Simulation summary

- wurtzite AlN alloyed with Mg and Sn at 4.17% and 4.17% of the cation sites, respectively, σ = 0, Al44Mg2Sn2N48 SQS (one configuration), lowest path found for P reversal of 48 f.u., no constraint on the path: HSE06 on r²SCAN+rVV10 geometries computed energy gap (at the transition state) 4.5 eV
- Fe-doped, O-deficient tetragonal Hf0.5Zr0.5O2 (P42/nmc) with Fe on 18.8% of cation sites and compensating vacancies on 4.69% of O sites, cell and ions relaxed to zero stress, single Hf13Zr13Fe6O61 SQS cell: r²SCAN+rVV10 (remark: not checked against measurements; the tetragonal cell is distorted, and is tetragonal only on average) computed energy gap (counting any defect levels) 1.6 eV
- P21/c phase of HfO2, film constrained in plane to the (111) net of the polar phase, biaxially strained by +2%, in its own energetically favored orientation: HSE06 on r²SCAN+rVV10 geometries (remark: not checked against measurements) computed energy gap 5.9 eV
- tetragonal (P42/nmc) ZrO2 with La on 3.12% of the cation sites, Al on 3.12% of the cation sites and compensating vacancies on 1.56% of the O sites, stress-free, one quasi-random Zr30LaAlO63 cell: HSE06 on r²SCAN+rVV10 geometries (remark: not checked against measurements) computed energy gap (counting any defect levels) 5.6 eV
- polar orthorhombic (Pca21) HfO2 with V on 6.25% of the cation sites and N on 3.12% of the anion sites, stress-free, one quasi-random Hf30V2O62N2 cell: HSE06 hybrid DFT (remark: not checked against measurements) computed energy gap (counting any defect levels) 3.9 eV
- tetragonal P42/nmc HfO2 with Y and Nb substituting 6.25% and 6.25% of the cations, respectively, Hf28Y2Nb2O64 SQS supercell, one configuration, matched to the polar phase's (001) plane at -2% biaxial strain, own lowest-energy orientation: GGA-PBEsol (remark: not checked against measurements; the tetragonal cell is distorted, and is tetragonal only on average) computed energy gap (counting any defect levels) 3.3 eV
- bilayer of WSSe (S-W-Se from the bottom) in AbA CbC stacking, stacking sequence read from the bottom up, capital letters denote anions: r²SCAN+rVV10 (remark: not checked against measurements) computed energy gap 1.1 eV
- rutile TiO2 with 1 Sc for Ti and 1 Ta for Ti in 8 formula units, lowest arrangement found, stress-free, space group Cm: DD-PBE0 on r²SCAN+rVV10 geometries (remark: not checked against measurements; functionals give different space groups) computed energy gap 3.3 eV
- wurtzite GaN alloyed with Be and Sn at 16.7% and 16.7% of the cation sites, respectively, cell and ions relaxed to zero stress, single Ga32Be8Sn8N48 SQS cell: DFT-LDA (remark: the same calculation in HSE06 missed its lab check) computed energy gap (counting any defect levels) 1.2 eV
- Ti-doped monoclinic ZrO2 (P21/c) with 6.25% of cation sites substituted, Zr30Ti2O64 SQS supercell, one configuration, matched to the polar phase's (001) plane at 0% biaxial strain, own lowest-energy orientation: r2SCAN meta-GGA (remark: not checked against measurements) computed energy gap (counting any defect levels) 3.5 eV
- scandium-doped ZrO2, monoclinic P21/c polymorph, 6.25% cation-site substitution, 1.56% of O sites vacant as compensation, cell and ions relaxed to zero stress, single Zr30Sc2O63 SQS cell: HSE06 on r²SCAN+rVV10 geometries (remark: not checked against measurements) computed energy gap (counting any defect levels) 4.9 eV
- r-TiO2 (rutile phase), (101)-oriented film under -0.5% biaxial strain, space group P21/c: DD-PBE0 on r²SCAN+rVV10 geometries (remark: not checked against measurements) computed energy gap 3.0 eV
- Pca2₁ ZrO2 with 3.12% Sr on cation sites, compensated by vacancies on 1.56% of O sites, (001) epitaxial film, -2% biaxial strain, alloy modeled by one Zr31SrO63 SQS: GGA-PBEsol (remark: not checked against measurements) computed energy gap (counting any defect levels) 3.6 eV
- nonpolar layered hexagonal GaN in which the layers are held flat, magnesium substitutes for 12.5% of the cations and 4.17% of the nitrogen sites are left empty to compensate, cell and ions relaxed to zero stress, single Ga42Mg6N46 SQS cell: r²SCAN+rVV10 (remark: the same calculation in HSE06 missed its lab check) computed energy gap (counting any defect levels) 0.3 eV
- bilayer of α-In2Se3-type In2S3 (fourfold side up) on α-In2Se3-type In2S3 (fourfold side down) in AbBcA BcAaB stacking, stacking sequence read from the bottom up, capital letters denote anions: HSE06 on r²SCAN+rVV10 geometries (remark: not checked against measurements) computed energy gap 1.9 eV
- wurtzite-type Al0.75Y0.25N in bulk form, ordered alloy with zigzag chains of the rarer cation, stress-free: r²SCAN+rVV10 (remark: not checked against measurements) computed energy gap 3.3 eV
- wurtzite AlN with La on 8.33% of the cation sites, (0001) film at +2% biaxial strain, one quasi-random Al44La4N48 cell: DFT-LDA (remark: the same calculation in HSE06 missed its lab check) computed energy gap (counting any defect levels) 2.9 eV
- vanadium-doped tetragonal ZrO2 (P42/nmc), 12.5% of cation sites occupied by V, with compensating vacancies on 3.12% of cation sites, cell and ions relaxed to zero stress, single Zr27V4O64 SQS cell: HSE06 hybrid DFT (remark: not checked against measurements; the tetragonal cell is distorted, and is tetragonal only on average) computed energy gap (counting any defect levels) 3.9 eV
- Pca2₁ ZrO2 with 6.25% Ge on the cation sites, (001) epitaxial film, -3% biaxial strain, alloy modeled by one Zr30Ge2O64 SQS: GGA-PBEsol (remark: not checked against measurements) computed energy gap (counting any defect levels) 3.6 eV
- h-BN-like bulk AlN (layers kept flat) with 25 cat.% In filling consecutive basal planes one at a time, Al36In12N48 supercell, cell shape and volume relaxed to zero stress: r²SCAN+rVV10 (remark: the same calculation in HSE06 missed its lab check) computed energy gap (counting any defect levels) 2.7 eV
- Hf0.5Zr0.5O2 in the polar orthorhombic Pca2_1 structure with Y replacing 6.25% and Ce replacing 3.12% of the cations, charge-balanced by vacancies on 1.56% of the O sites, unstressed, a single quasi-random Zr15Hf14Y2CeO63 supercell, uniform P reversal in which polar and spacer layers trade places: HSE06 on r²SCAN+rVV10 geometries computed energy gap (at the transition state) 3.9 eV
- wurtzite AlN alloyed with Mg and Ta at 16.7% and 8.33% of the cation sites, respectively, film orientation (0001), biaxial strain -3%, one Al36Mg8Ta4N48 SQS, switching path: uniform, via layered hexagonal: HSE06 on r²SCAN+rVV10 geometries computed energy gap (at the transition state) 1.6 eV
- Pca2₁ Hf0.5Zr0.5O2 with 6.25% Ti on the cation sites, cell and ions relaxed to zero stress, single Hf15Zr15Ti2O64 SQS cell: DFT-LDA (remark: not checked against measurements) computed energy gap (counting any defect levels) 3.0 eV
- perovskite BaSnO3, (001) film at 0% biaxial strain, space group Pm-3m: HSE06 on r²SCAN+rVV10 geometries (remark: not checked against measurements) computed energy gap 2.6 eV
- Pca2₁ Hf0.5Zr0.5O2 with 3.12% Sr on cation sites, compensated by vacancies on 1.56% of O sites, (111) epitaxial film, +2% biaxial strain, alloy modeled by one Zr16Hf15SrO63 SQS: r2SCAN meta-GGA (remark: not checked against measurements) computed energy gap (counting any defect levels) 4.1 eV
- monoclinic (P21/c) ZrO2 with Sb on 6.25% of the cation sites and compensating vacancies on 1.56% of the O sites, stress-free, one quasi-random Zr30Sb2O63 cell: HSE06 hybrid DFT (remark: not checked against measurements) computed energy gap (counting any defect levels) 3.2 eV
- polar orthorhombic (Pca21) ZrO2 with Lu on 6.25% of the cation sites and Nb on 6.25% of the cation sites, stress-free, one quasi-random Zr28Lu2Nb2O64 cell: GGA-PBEsol (remark: not checked against measurements) computed energy gap (counting any defect levels) 3.2 eV
- B1-phase AlN with Ca occupying 12.5% and Si occupying 12.5% of cation sites, cell and ions relaxed to zero stress, single Al36Ca6Si6N48 SQS cell: r2SCAN meta-GGA (remark: the same calculation in HSE06 missed its lab check) computed energy gap (counting any defect levels) 3.1 eV
- 180° ferroelectric domain wall lying in the (10-10) plane of wurtzite MgTe, zigzag polarity-inversion boundary (IDB*), +3% strain along both axes perpendicular to the polar axis: r²SCAN+rVV10 (remark: not checked against measurements; small changes of the gap are unreliable) computed energy gap (of a single domain, on the supercell's k-mesh) 2.8 eV, computed energy gap (with the walls, on the supercell's k-mesh) 2.8 eV, valence-band edge shift with respect to the single domain 0.03 eV, conduction band edge energy referenced to the single-domain conduction band edge 0.00 eV
- rock salt GaN with Mg on 12.5% of the cation sites and Si on 12.5% of the cation sites, stress-free, one quasi-random Ga36Mg6Si6N48 cell: GGA-PBEsol (remark: the same calculation in HSE06 missed its lab check) computed energy gap (counting any defect levels) 1.1 eV
- rutile TiO2–GeO2 with (100) superlattice ordering, 5 cation layers alternating with 1, no applied stress, P2/m space group: HSE06 on r²SCAN+rVV10 geometries (remark: not checked against measurements) computed energy gap 3.3 eV
- SrTiO3-based perovskite alloy with 2 Y on the Sr sublattice and 2 Al on the Ti sublattice per 8 formula units, one SQS realization, zero-stress geometry, s.g. P1: r²SCAN+rVV10 (remark: not checked against measurements) computed energy gap 2.5 eV